Calculations on Cd incorporated on the Hg sublattice (site 3 of 4) in Hg4Mg2Se3Te3 (P1) (1 in every 12 substituted) with r²SCAN yield a length of lattice vector a of 4.487 Å, a lattice constant b of 8.946 Å, a lattice parameter c of 9.908 Å, an average distance from the dopant site to its 4 nearest neighbors of 2.753 Å and a relative change in mean atomic volume of -0.088 %. With HISS, we obtain for the InAg2Au3(100) surface (Pmmn) (d_slab = 7.2 Å) (remark: doubtful) a WF of 4.8 eV. With r²SCAN, we obtain for the Ni3Ir8(001) surface (C2/m) (d_slab = 9.3 Å) a calculated E_gap of 0.0 eV. Calculations on Pd6Ca8Sr (R-3) with HSE (remark: doubtful: it includes the strain energy of another functional's geometry) yield a formation energy of -0.6 eV/atom. With HSE, we obtain for a thin (11-20)-oriented layer of Ga2In2P3As (~10 Å thick, indexed on the ordered crystal's axes, outermost As replaced by N) an electron affinity χ of 3.6 eV. Calculations on Te incorporated on the I sublattice in VZrI6 (P-31m) (1 in every 18 substituted) with HSE06+D3(BJ) (remark: not the ground state) yield a calculated widest DOS gap near the Fermi level E_F of 1.070 eV, a calculated electronic gap between occupied and empty levels of 1.070 eV, a net spin magnetic moment per cell of 8 Bohr magnetons and a maximum site-projected spin moment of 2.590 Bohr magnetons. With HSE06+D3, we obtain for Ti3Br5Cl (Cm) a Cl–neighbour distance averaged over the 3 closest atoms of 2.450 Å and a Br–neighbour distance averaged over the 3 closest atoms of 2.582 Å. With PET-MAD-S 1.6 (machine-learned potential), we obtain for YPTe (P21/m) an atomic volume of 25 Å³/atom.